Calculated properties

- η2-AlCu, started as C2/m: DFT-r2SCAN enthalpy of formation -0.24 eV/atom; vs expt.: formation enthalpy = -9.5 kcal/mol (298 K)
- Pb2Si3Ge5 (R3m): PET-MAD-S 1.6 (machine-learned potential) average volume per atom 25.4 Å3/atom
- CoMn (R-3m), +1.2% shear strain between [11-20] and [0001]: DFT-PBEsol (remark: doubtful) largest on-site spin moment 0.001 Bohr magnetons, strain energy 0.672 meV per atom, shear stress 1.764 GPa
- carbon (C), nanosheet: DFT (LDA) electron work function 4.49 eV
- tetragonal Pb2ZrTaO6 (P4/mmm, tetragonal), -2.25% biaxial strain in the (001) plane: DFT-r2SCAN lattice strain perpendicular to the (001) planes 1.540 %
- cubic silver(I) iodide (AgI) (Fm-3m, cubic): PET-OMat-S (machine-learned potential) shear modulus (VRH average) 11.19 GPa, Young's modulus (Voigt–Reuss–Hill average) 30.33 GPa, C11 50.35 GPa, C12 27.23 GPa, C44 10.95 GPa, ν (Hill average) 0.355; vs expt.: AgI (wurtzite, P63mc): shear modulus = 4.39 GPa (298 K, Hill average of measured single-crystal constants, ultrasonic pulse), Poisson's ratio = 0.413 (298 K, Hill average of measured single-crystal constants, ultrasonic pulse); AgI (β, P63mc): Young's modulus = 12 GPa
- TaNbO5 (Cm): DFT-PBE (remark: doubtful: it relaxed to a cell whose proportions differ from the given one's by over 8%) average volume per atom 18.3 Å3/atom
- orthorhombic Cr2WMoN4 (Pmm2, orthorhombic), +1.5% biaxial strain in the (001) plane, other dimensions held: DFT-PBEsol DOS within ~0.2 eV of EF 0.596 states/eV per atom, DOS spin polarization near EF 17.50 %, largest on-site spin moment 1.327 Bohr magnetons, strain energy 9.969 meV per atom, average in-plane normal stress (+ tensile, − compressive) 11.64 GPa
- Mg3SeTe2 (P3m1): DFT-PBEsol C33 64.12 GPa, C44 10.53 GPa, ν (Hill average) 0.355, longitudinal sound speed in the polycrystalline material 3.899 km/s, polycrystalline shear wave velocity 1.848 km/s, Debye temperature (elastic) 197.4 K
- cubic mercury(II) fluoride: DFT-PBEsol (remark: doubtful) calculated electronic band gap 0.69 eV
- orthorhombic SiGe (Ama2, orthorhombic): GFN1-xTB (tight binding) average volume per atom 23.1 Å3/atom
- Hf2ZrSe4Te2 (C2/m), +1.5% biaxial strain in the (100) plane: PBE+D3(BJ) a-axis lattice constant 14.25 Å, length of lattice vector b 3.826 Å, c lattice constant 9.138 Å, calculated density 7.090 g/cm³, ⟨dNN⟩ 2.713 Å, smallest first-neighbour distance of selenium 2.659 Å
- Mo4GaAlC2 (P-6m2): MACE-MPA-0 (machine-learned potential) lowest optical-branch frequency at the BZ center (negative for an imaginary mode) 65.37 cm-1
- orthorhombic TaNbAl6 (Cmmm, orthorhombic): WC enthalpy of formation -0.37 eV/atom
- Co4GeBi (P-6m2): DFT-PBE DOS spin polarization near EF -40.56 %, largest on-site spin moment 1.120 Bohr magnetons
- MgCu3O4 (Amm2): DFT-PBEsol (remark: doubtful) enthalpy of formation -0.97 eV/atom